DFT-r2SCAN run on (01-12)-oriented MgCN2 surface [R-3m] finished: surface energy = 0.55 J/m2
DFT-r2SCAN run on Sr2B2O5 [P21/c] finished: magnetization M = 0.00 μ_B/atom
DFT-r2SCAN run on antifluorite Rh2P finished: magnetization M = 0.00 μ_B/atom
DFT-r2SCAN run on Hf3Ge2 [P4/mbm] finished: compression modulus = 143 GPa
r²SCAN+D4 run on AgAuCl4 [C2/c], (110) surface finished: surface energy = 0.24 J/m2
DFT-r2SCAN run on Nb3V [Fm-3m] finished: density = 7.95 g/cc, signed distance to the hull of all other phases (positive above) = 57 meV/atom, E_coh per atom = 5.96 eV per atom, DOS at E_F = 0.90 per eV per atom
HISS run on Ga2SiTe [I-42d] finished: calculated HISS band gap = 1.64 eV, calculated HISS minimum direct gap minus fundamental gap = 0.12 eV
DFT-r2SCAN run on (0 0 1)-oriented Pt3Sn2 surface [Pnma] finished: work function = 4.87 eV
r²SCAN+rVV10 run on Sr2Ca2NF5 [Immm] finished: compression modulus = 69 GPa
DFT-r2SCAN run on (0 1 0)-oriented La3ZnSi3 surface [Cmcm] finished: non-dissociative CH4 adsorption energy with the r2SCAN functional = -0.18 eV
DFT-r2SCAN run on Dy3Rh2Ga9 [Immm] finished: atomic volume = 17.5 Å³ per atom
DFT-r2SCAN run on LaFe2AsN [Cmcm] finished: density = 7.29 g/cc, signed distance to the hull of all other phases (positive above) = 3 meV/atom, E_coh per atom = 4.98 eV per atom, DOS at E_F = 0.31 per eV per atom
G0W0@r²SCAN run on CsGaS2-mC16 finished: calculated fundamental band gap from G₀W₀ = 5.21 eV
DFT-HSE06 run on Cd2B2O5 [P-1] finished: calculated minimum direct band gap = 4.38 eV
DFT-HSE06 run on Y2ScN3 [C2/m] finished: calculated minimum direct band gap = 1.59 eV, density = 5.44 g/cc, signed distance to the hull of all other phases (positive above) = 56 meV/atom
r²SCAN+rVV10 run on Al2TeSe4 [I4/m] finished: density = 4.56 g/cc, signed distance to the hull of all other phases (positive above) = -2 meV/atom, E_coh per atom = 3.69 eV per atom
DFT-r2SCAN run on V5Ge2B [I4/mcm] finished: magnetization M = 0.00 μ_B/atom
DFT-HSE06 run on BaInP [Pnma] finished: calculated minimum direct band gap = 0.69 eV, calculated band gap with SOC = 0.40 eV
r²SCAN+U run on Ni2SiO4 [Fd-3m], neutral O vacancy finished: change in net magnetic moment per vacancy = 0.00 Bohr magnetons
DFT-r2SCAN run on (0001)-oriented YMg2Si2 surface [P-3m1] finished: work function = 3.61 eV
r²SCAN+U run on SrBiFeTiO6 [R3] finished: formation energy from the elements = -2.48 eV per atom
r²SCAN+rVV10 run on BiCuTe2 [Pnma], neutral Te vacancy, Te-rich conditions finished: E_f = 2.03 eV
DFT-r2SCAN run on Mg15AuHf8O32 [P1] finished: atomic volume = 12.9 Å³ per atom
the study of a defect (r²SCAN, against HSE06's band edges) run on chalcopyrite MgGeAs2, Co substitutional on Ge finished: ΔE_f of the defect at midgap under optimal growth conditions for its formation = 2.28 eV